When substitutional Ni at a site 5.2 Å below the Rh(110) surface is calculated with RPBE on rescaled rev-vdW-DF2 geometries (remark: the same calculation in rev-vdW-DF2 missed its lab check on pure metals), the E_f(Ni_Rh) referenced to solid Rh and FM bulk Ni is 0.12 eV.
When substitutional Zn complexed with a Fe interstitial in diamond cubic Si (No. 227) (charge -1, spin 3/2, about C3v symmetry, nucleus: Fe with 1 Zn at 2.46 Å and 9 Si at 2.46 to 2.81 Å, part of the defect and with the most spin) is calculated with PBEsol on HSE06 geometries (remark: transition-metal guests' couplings missed their lab check; the orbital term is left out, and may be large), the isotropic hyperfine constant a of iron-57 is -9.89 MHz and the b(⁵⁷Fe) in A∥ = a + 2b is 2.51 MHz.
We ran r2SCAN with semicore states on an O atom (bonded to 1 In and 3 Zn at 1.90 to 2.15 Å) in amorphous InGaZnO4 of low density (4.75 g/cm³) (defect-free, quenched sample 2) (remark: such values missed their lab check; a learned potential made the glass) and found that its ¹⁷O quadrupole coupling constant (C_Q) is 1.39 MHz.
When the reaction Co* + 2 Cl* + 2 H(Me2amd)(g) → Co vacancy + Co(Me2amd)2(g) + 2 HCl(g) (Me2amd = N,N'-dimethylacetamidinate) at a top Co atom (originally bonded to 5 Cl) on CoCl2(10-14) (1.49 nm² cell) is calculated with ωB97M-V//r2SCAN+rVV10 (remark: r2SCAN+rVV10 missed its lab check on which materials etch; another spin state is close in energy), the overall reaction energy, normalized per atom removed is 4.07 eV.
When H2 adsorbed on a full inhibitor layer of (dimethylamino)trimethylsilane (bound by SiMe3(NMe2) → SiC5H14N* + ½ H2; 2.0 per nm²) on bare Mo(110) (1.54 nm² cell, gas at 10 Pa) is calculated with transition-state theory on rev-vdW-DF2//r2SCAN+rVV10 (remark: r2SCAN+rVV10 missed its lab check on layers' densities and losses), the common logarithm of the fraction of sites occupied by the intact molecule at equilibrium at 250 °C, disregarding reactions is -8.8.
When an O atom (of a hydroxyl; neighbours In at 2.32 Å (which has 6 O), In at 2.34 Å (6 O), In at 2.36 Å (6 O); H at 0.972 Å; 0.97 Å from the defect) at interstitial H (charge +1; as a hydroxyl; nearest metals In at 2.6 Å, In at 2.6 Å, In at 2.7 Å, In at 3.1 Å and In at 3.3 Å) in amorphous In-Ga-Zn oxide (In:Ga:Zn = 3:1:2) is calculated with r2SCAN with a full core hole (remark: such values missed their lab check; a learned potential made the glass), the O K-edge onset energy relative to that of the same atom in the defect-free cell is 2.30 eV and the O K-edge XAS centroid shift vs. the same atom in the defect-free structure is 0.81 eV.
When ZnO (wurtzite), Ca content 8.33% of cation sites ((0001) film, 0% biaxial strain, one Zn44Ca4O48 SQS) is calculated with r2SCAN+rVV10, the ρ is 5.455 g cm⁻³, the effective polar phonon frequency (⊥ c) is 402 cm^-1 and the effective polar-mode frequency along the c-axis is 368 cm^-1.
When the gas-phase dissociation MoO2S → MoO2 + S is calculated with CCSD(T)//ωB97X-D3(BJ) (remark: not checked against measurements; some of this molecule's thresholds have a large triples correction), the bond dissociation energy (BDE) at 0 K is 4.27 eV.